Simulation summary

Mg-substituted hexagonal MoSi2(10-11) (one Mo site, 1.2 Å below the Si-terminated surface), Mg relaxes off the site by RPBE on rescaled rev-vdW-DF2 geometries (remark: the same calculation in rev-vdW-DF2 missed its lab check on pure metals) => substitution energy E_sub (Mg on the Mo site, elemental solid reference states) 1.30 eV, energy of the impurity at this site relative to the same kind of site 4.6 Å deep (negative means more stable here) -1.34 eV
Co/Si-terminated CoSi2(110) with one outermost Co atom replaced by Mo by BEEF-vdW on rescaled rev-vdW-DF2 geometries (remark: the same calculation in rev-vdW-DF2 missed its lab check on pure metals) => formation energy of substitutional Mo on the Co site, referenced to solid Mo and ferromagnetic solid Co 1.21 eV